single Sb atom on freestanding GaS monolayer with one S vacancy in the top S layer (adsorbed from above, 63-atom sheet supercell) was studied in HSE06+rVV10 on r²SCAN+rVV10 geometries, where its highest filled level relative to the vacuum (on the atom's side) equals -6.48 eV and its lowest empty level relative to the vacuum (on the atom's side) equals -5.52 eV.
Within r²SCAN+rVV10, bilayer H-MoTe2 at 0° twist with the stacking sequence AbA BcB (out-of-plane pressure of 4 GPa, stacking labeled bottom to top, anions in uppercase) (remark: not checked against measurements) is found to have an interlayer spacing between the facing atomic planes of 3.136 Å, an electrostatic potential step (vacuum above minus below) of -102.6 mV, an interlayer shear mode of rigid layers of 23.8 cm-1, an interlayer breathing mode of rigid layers of 38.7 cm-1, a splitting of the top two valence bands at K of 125 meV and a mean electrostatic potential at the upper layer's atoms minus the lower's of -97.4 mV.
Within rev-vdW-DF2, Mo_6 cluster supported on a WSe2 monolayer (most stable cluster geometry obtained, surface reaction not included) (remark: the same calculation in r2SCAN+rVV10 missed its lab check) is found to have a binding energy per atom against isolated adatoms (positive if bound) of 3.21 eV, an energy to detach one atom as an isolated adatom of 4.32 eV, an energy per atom relative to the bulk metal of 2.70 eV, a binding energy per atom against free atoms (positive if bound) of 4.06 eV and an energy to split into adsorbed clusters of 3 and 3 atoms of 5.58 eV.
The band of the antisymmetric N-H stretch of weakly hydrogen-bonded NH2 bonded to Si (2 modes per cell) at the reacting site after the step N-H* + Si(nPr)Cl3 → N-Si(nPr)Cl2* + HCl on β-Si3N4(0001) with 6.0 NH2/nm² and 6.0 NH/nm² (computational cell 1.5 nm² in area) was studied in rev-vdW-DF2 (remark: not checked against measurements; the product may have lower forms), where its infrared intensity (per cell, field normal to the surface) equals 22 km/mol.
LiCaGe2 (space group Pnma) (r2SCAN structure, axes b < a < c) was studied in r²SCAN + SOC + Boltzmann transport with a constant mean free path (remark: not checked against measurements), where its transverse orbital magnetoresistance Δρ/ρ (averaged over three axes, with field times mean free path at 100 T nm) equals 1.6 %, its transverse orbital magnetoresistance Δρ/ρ (averaged over three axes, with field times mean free path at 1000 T nm) equals 40 %, its longitudinal orbital magnetoresistance Δρ/ρ (averaged over three axes, with field times mean free path at 100 T nm) equals 0.18 % and its longitudinal orbital magnetoresistance Δρ/ρ (averaged over three axes, with field times mean free path at 1000 T nm) equals 4.3 %.
Al3Sc (scandium trialuminide) (space group Pm-3m, No. 221) (L12, pulled along [111], free to relax laterally and in shear) was studied in DFT (r2SCAN), where its true tensile stress (at 1% tensile strain) equals 1.93 GPa, its true tensile stress (at 2.5% tensile strain) equals 4.51 GPa, its true tensile stress (at 5% tensile strain) equals 8.11 GPa, its true tensile stress (at 7.5% tensile strain) equals 10.9 GPa, its true tensile stress (at 10% tensile strain) equals 13.2 GPa and its true tensile stress (at 12.5% tensile strain) equals 14.9 GPa.
Within PBE0-D3(BJ)//ωB97X-D3(BJ), gas-phase negative ion formation via e⁻ + GeCl4(NH3) → GeCl3(NH3) + Cl⁻ (remark: not checked against measurements) is found to have a thermochemical threshold energy at 0 K of -0.23 eV.
Within DFT (r2SCAN), an O atom (bonded to 3 Ga and 1 Zn; 3.82 Å from the defect) at interstitial H (charge +1; as a hydroxyl; nearest metals Ga at 2.4 Å, Zn at 2.8 Å, In at 2.8 Å, In at 3.4 Å and In at 3.5 Å) in amorphous In-Ga-Zn-O (In:Ga:Zn = 2:3:1) (remark: not checked against measurements; a learned potential made the glass; without the cell's charged background, about 0.2 eV higher per unit of positive charge; with the core hole its sign may differ) is found to have an initial-state O 1s binding-energy shift (relative to its element's mean in the defect-free film) of 0.37 eV and an initial-state O 1s binding-energy shift (relative to the same atom without the defect) of 0.21 eV.
Within r²SCAN-D4//ωB97X-D3(BJ), gaseous V(NH2)3 (name: triamidovanadium) (remark: the singlet is spin-contaminated, so the true gap is probably about twice this) is found to have an electronic energy of the singlet relative to the triplet of 0.38 eV.
Within ωB97M-V/SMD//B3LYP-D4, Si–O bond scission by water in the low-k SiOCH cluster model Si(CH3)2F–OSiH3 under aqueous conditions (+3 explicit H2O, pure H2O, associative) (remark: this method missed its lab check) is found to have a Gibbs energy of the reactant complex relative to the separated reactants (25 °C) of 26.4 kJ/mol, a Gibbs energy of the first transition state relative to the separated reactants (Si-O forms and 2 H transfers, 25 °C) of 107.2 kJ/mol, a Gibbs energy of the intermediate relative to the separated reactants (adduct, 25 °C) of 94.8 kJ/mol and a Gibbs energy of the product complex relative to the separated reactants (25 °C) of 30.0 kJ/mol.
the gas-phase dissociation CS2⁻ → CS⁻ + S was studied in ωB97M-V//ωB97X-D3(BJ) (remark: not checked against measurements), where its dissociation energy at 0 K equals 4.95 eV.
An In atom (neighbours O at 2.15, 2.15, 2.15 and 2.31 Å; H at 2.19 Å; nearest metal Ga at 2.89 Å; 1.83 Å from the defect) at an O vacancy holding one H (charge 0; as H on metal; the missing O was bonded to 1 In, 2 Ga and 1 Zn; nearest metals In at 1.8 Å, Ga at 2.0 Å, Zn at 2.2 Å, Ga at 2.5 Å and Ga at 3.5 Å) in amorphous In-Ga-Zn-O (In:Ga:Zn = 3:2:1) was studied in DFT (r2SCAN) (remark: a learned potential made the glass; it may ionize in a larger cell; this form is never the stable one in HSE06), where its net s spin on the atom (in its PAW sphere) equals 0.040 electrons, its net p spin on the atom (in its PAW sphere) equals 0.030 electrons and its net d spin on the atom (in its PAW sphere) equals 0.010 electrons.
the loss of one H atom from adsorbed SiHCH2CHCH2 to the Co/Si-terminated CoSi2(110) surface, leaving SiCH2CHCH2* and H* was studied in harmonic transition-state theory on rev-vdW-DF2 (remark: this method missed its lab check on barriers; the surface itself rearranges; the saddle has no imaginary mode on a rigid slab), where its log10 of the forward rate constant in s⁻¹ (200 °C) equals 7.1, its log10 of the forward rate constant in s⁻¹ (300 °C) equals 8.5 and its log10 of the forward rate constant in s⁻¹ (400 °C) equals 9.6.
tetragonal (P42/nmc) HfO2 with La on 6.25% of the cation sites and compensating vacancies on 1.56% of the O sites (clamped to the polar phase's (001) plane at -2% biaxial strain, in its own lowest orientation, one quasi-random Hf30La2O63 cell) was studied in r²SCAN+rVV10 (remark: the tetragonal cell is distorted, and is tetragonal only on average), where its mean Bader charge of La equals 2.15 e, its mean Bader charge of Hf equals 2.73 e and its mean Bader charge of O equals -1.37 e.
The reaction O-H* + MoCl5 → O-MoCl4* + HCl at a full inhibitor layer of CF3COOH (bound by CF3COOH + OH* → C2O2F3* + H2O; 3.4 per nm²) on amorphous SiO2 with 4.1 OH per nm² (1.45 nm² cell, gas at 10 Pa) was studied in transition-state theory on rev-vdW-DF2//r²SCAN+rVV10 (remark: not checked against measurements; a higher saddle may lie on the way; one patch of a glass that a learned potential made; the slab has a lower form; with estimated vibrations), where its log10 of the net rate per site in s⁻¹, ignoring competing reactions (250 °C) equals -19.9, its log10 of the net rate per site in s⁻¹, ignoring competing reactions (400 °C) equals -15.6 and its log10 of the net rate per site in s⁻¹, ignoring competing reactions (550 °C) equals -12.9.
polar orthorhombic (Pca21) HfO2 with In on 12.5% of the cation sites and Ta on 12.5% of the cation sites (stress-free, one quasi-random Hf24In4Ta4O64 cell, uniform polarization reversal with the polar and spacer layers swapping roles) was studied in DFT (r2SCAN) (remark: the same calculation in r2SCAN+rVV10 missed its lab check; real films switch at far lower fields), where its intrinsic coercive field from the path's steepest slope (forward) equals 20.0 MV/cm and its intrinsic coercive field from the path's steepest slope (backward) equals 18.3 MV/cm.